DFT results

DFT (r2SCAN) predicts that the (10-11) surface of RbScS2 (R-3m) has an E_surf of 0.46 J m-2.
PBEsol+DMFT at 600 K with a fixed double counting gives Ta2CoB2 (Immm, no. 71) a magnetic-ion character at the poorer band edge in DMFT, set to 0 if gapless or if a wide band determines the gap of 0.00 %.
DFT (r2SCAN) gives Tc2Fe4Ga2C (P4/mmm) an incompressibility of 199 GPa.
r2SCAN+rVV10 predicts that In5As3S3 (Cm) has a ΔH_f of -0.51 eV atom⁻¹.